Calculated properties

formula & space group & method & remark & result \\
\hline
YFCl2 & #15 & DFT-PBEsol & - & highest zone-centre vibration of the computed cell 469.6 cm⁻¹ \\
BaSrMnTeO6 & F-43m & DFT-HSE06 & not the ground state; doubtful: the cell and its end members may not have kept one structure & energy of mixing from Ba2MnTeO6 and Sr2MnTeO6 in the Fm-3m structure 5.422 meV/atom \\